DFT results

When InAl3O6 [R3] is calculated with HSE06@PBE, the theoretical E_gap is 5.2 eV. When CdGe3S4 [R3m] is calculated with MACE-MPA-0 (machine-learned potential), the second-order elastic constant C44 is 6.10 GPa, the ω_max(Γ) of the simulation cell is 224.6 1/cm, the Poisson's ratio from the Hill-averaged bulk and shear moduli is 0.324, the polycrystalline P-wave velocity is 2.696 km/s, the polycrystalline transverse sound velocity is 1.377 km/s and the elastic Debye temperature θ_D is 163.1 K. When a (11-20) slab of NiPdCo (about 8 Å thick, with Pt for the outermost Pd) is calculated with DFT (PBEsol), the magnetic moment is 1.0 μ_B/atom. When a V(O)[0] center (4-fold site) in ordered Hf0.25Zr0.5Ti0.25O2 [I-4] (24-atom cell) is calculated with DFT (PBE), the maximum atomic displacement in the host lattice is 0.176 angstrom. We ran HSE06@PBE on HfZn2GeO6 [R3] and found that its theoretical E_gap is 5.0 eV. When a sheet of HfZrS2Se2 [Cm] (2 layers) is calculated with DFT-LDA (remark: doubtful), the ionization potential (IP) is 5.9 eV. We ran DFT (PBEsol) on the ordered Cd0.5Hg0.5S0.5Te0.5(11-20) surface [P3m1] (4.4 Å film) and found that its ionization potential (IP) is 5.6 eV. We ran r2SCAN meta-GGA on a Pb(Al) center (site 2 of 3) in ordered Al1.5Ga0.5O3 [R3] (1 in 12) (remark: doubtful: it includes the strain energy of another functional's geometry) and found that its substitutional energy is 8.6 eV. We ran DFT (PBE) on Sr2TiPbO6 [P4mm] and found that its G_Hill is 42.12 GPa, its Hill-averaged Young's modulus is 107.5 GPa, its second-order elastic constant C11 is 206.4 GPa, its second-order elastic constant C12 is 70.71 GPa, its second-order elastic constant C13 is 62.65 GPa and its second-order elastic constant C33 is 63.43 GPa. We ran r2SCAN meta-GGA on C substituting for N (next to 3 Hf and 3 Zr) in HfZrN2 [C2/m] (12.5% C) and found that its lattice parameter a is 10.73 angstrom, its cell length b is 3.228 angstrom, its unit-cell parameter c is 5.610 angstrom, its mean distance between the dopant and its 6 nearest neighbours is 2.264 angstrom and its atomic volume change ΔΩ/Ω_0 is 1.045 %. We ran SevenNet-0 (machine-learned potential) on a Se(Bi)[0] center in Bi2O2Se [I4/mmm] (25-atom cell, from the pure elements) and found that its E_form is 2.7 eV. We ran r2SCAN meta-GGA on AgCs5Se3 [P-62m] and found that its theoretical E_gap is 1.2 eV. When a Ge(Ga) center in GaB2P3 [P2_1] (1 in 4) is calculated with DFT (PBE), the lattice parameter a is 3.375 angstrom, the cell length b is 5.596 angstrom, the unit-cell parameter c is 9.300 angstrom, the mean distance between the dopant and its 4 nearest neighbours is 2.348 angstrom and the atomic volume change ΔΩ/Ω_0 is 0.039 %. We ran r2SCAN meta-GGA on Ta2HfC3 [C2/m] and found that its lattice parameter a is 5.529 angstrom, its cell length b is 9.574 angstrom and its unit-cell parameter c is 3.191 angstrom. We ran DFT (PBEsol) on the MnP-type RhGe(001) surface (9.7 Å film) and found that its density of electronic states g(E) within roughly 0.2 eV on either side of the Fermi level is 0.529 states/eV per atom. When ordered Sn0.5Ge0.5Bi2Te4 [C2/m] is calculated with r2SCAN+rVV10, the lattice parameter a is 28.24 angstrom, the cell length b is 4.374 angstrom, the unit-cell parameter c is 7.593 angstrom, the D_calc is 7.284 g/cc, the mean distance to the closest neighbouring atom is 3.045 angstrom and the interaxial angle β in the conventional cell is 95.29 °.